Calculated properties

r²SCAN run on SrGa2P2 (P63/mmc, #194) finished: density ρ = 4.29 g cm⁻³, E_compound − E_competing phases = 12 meV/atom, cohesion energy = 3.64 eV per atom